{"compound": "AlB12C2", "space_group": "Cm, monoclinic", "system": "600 K", "method": "r²SCAN", "lattice thermal conductivity (a) [W/(m K)]": 16, "lattice thermal conductivity (b) [W/(m K)]": 18, "lattice thermal conductivity (c) [W/(m K)]": 16}
{"compound": "Ba7Pt(BO3)6", "space_group": "R-3, rhombohedral", "system": "600 K", "method": "r²SCAN", "lattice thermal conductivity [W/(m K)]": 0.94, "isotopically pure lattice thermal conductivity [W/(m K)]": 0.94, "lattice thermal conductivity in 100 nm grains [W/(m K)]": 0.86, "lattice thermal diffusivity [mm²/s]": 0.38, "isochoric heat capacity [MJ/(m³ K)]": 2.46, "heat capacity weighted anharmonic linewidth percent of frequency": 5.9}